Formula  Space group  Method  Remark  top zone-centre optical mode [cm⁻¹]
tetragonal C2 Hf1 Si1  P4̄m2, no. 115  DFT (PBEsol)  without LO-TO splitting  744